Computed values

Task: estimate the transition-state theory on optB88-vdW//r2SCAN+rVV10 result for the reaction O-[C5H13O2Si]* + Hf(NEtMe)4 → O-Hf(NEtMe)3* + [C5H13O2Si]NEtMe (Hf(NEtMe)4 = tetrakis(ethylmethylamido)hafnium) at a full inhibitor layer of trimethoxy(propyl)silane (bound by Si(nPr)(OMe)3 + H* → SiC5H13O2* + CH4O; 2.8 per nm²), less one molecule per cell, on a-SiO2 (4.1 OH/nm²) (1.45 nm² cell, gas at 10 Pa) (remark: not checked against measurements; crowded by its periodic images; one patch of a glass that a learned potential made; the slab has a lower form; with estimated vibrations).
Answer: log10 of the rate constant of the reaction from the adsorbed state in s⁻¹ (250 °C) -15.2

Task: estimate the transition-state theory on rev-vdW-DF2//r2SCAN+rVV10 result for the reaction N-H* + butanal → N-(butanal·H)* on amorphous Si3N4 surface with 4.3 NH2 nm⁻² and 4.3 NH nm⁻² (1.16 nm² cell, gas at 10 Pa) (remark: this method missed its lab check on sticking probabilities; its edge-sharing tetrahedra may be unusually reactive; one patch of a glass that a learned potential made; the slab has a lower form; with estimated vibrations).
Answer: log10 of the rate constant of the reaction from the adsorbed state in s⁻¹ (250 °C) 4.9

Task: estimate the transition-state theory on HSE06-D3(BJ)//r2SCAN+rVV10 result for the reaction O-[C4H12NSi]* + Hf(MeCp)2Me(OMe) → O-Hf(MeCp)2(OMe)* + [C4H12NSi]Me (Hf(MeCp)2Me(OMe) = methoxo(methyl)bis(methylcyclopentadienyl)hafnium) at a full inhibitor layer of bis(dimethylamino)dimethylsilane (bound by SiMe2(NMe2)2 + H* → SiC4H12N* + C2H7N; 1.7 per nm²), less one molecule per cell, on a-HfO2 (6.7 OH/nm²) (1.19 nm² cell, gas at 10 Pa) (remark: not checked against measurements; an unconfirmed saddle; one patch of a glass that a learned potential made; other bonds change too; with estimated vibrations).
Answer: log10 of the rate constant of the reaction from the adsorbed state in s⁻¹ (250 °C) -21.3

Task: estimate the transition-state theory on optB88-vdW//r2SCAN+rVV10 result for the reaction [C6H15O3Si]* + Hf(NEtMe)4 → NEtMe* + [C6H15O3Si]Hf(NEtMe)3* (Hf(NEtMe)4 = tetrakis(ethylmethylamido)hafnium) at a full inhibitor layer of trimethoxy(propyl)silane (bound by Si(nPr)(OMe)3 → SiC6H15O3* + ½ H2; 1.9 per nm²) on clean Ru(0001) (1.57 nm² cell, gas at 10 Pa) (remark: not checked against measurements; with estimated vibrations).
Answer: log10 of the rate constant of the reaction from the adsorbed state in s⁻¹ (250 °C) -15.8

Task: estimate the transition-state theory on rev-vdW-DF2//r2SCAN+rVV10 result for the reaction Ru(dmbd)(CO)3 → Ru(dmbd)(CO)2* + CO* (Ru(dmbd)(CO)3 = tricarbonyl(2,3-dimethylbutadiene)ruthenium) on bare W(110) (1.13 nm² cell, gas at 10 Pa) (remark: this method missed its lab check on sticking probabilities).
Answer: log10 of the rate constant of the reaction from the adsorbed state in s⁻¹ (250 °C) 9.2

Q: What does transition-state theory on rev-vdW-DF2//r2SCAN+rVV10 give for the reaction iPrOH → OiPr* + H* (by O-H scission; iPrOH = isopropanol) on a-Al2O3 (7.2 OH/nm²) (1.11 nm² cell, gas at 10 Pa) (remark: this method missed its lab check on sticking probabilities; one patch of a glass that a learned potential made; the slab has a lower form; with estimated vibrations)?
A: The log10 of the rate constant of the reaction from the adsorbed state in s⁻¹ (250 °C) is 7.9.

Task: estimate the transition-state theory on ωB97M-V//r2SCAN+rVV10 result for the reaction O-H* + HfCl4 → O-HfCl3* + HCl at a full inhibitor layer of butylphosphonic acid (bound by BuPO3H2 + OH* → PC4H10O3* + H2O; 4.7 per nm²), less one molecule per cell, on a-Ta2O5 (4.7 OH/nm²) (1.27 nm² cell, gas at 10 Pa) (remark: not checked against measurements; an unconfirmed saddle; one patch of a glass that a learned potential made; the reference layer relaxed to a lower form; the slab has a lower form; with estimated vibrations).
Answer: log10 of the rate constant of the reaction from the adsorbed state in s⁻¹ (250 °C) -9.7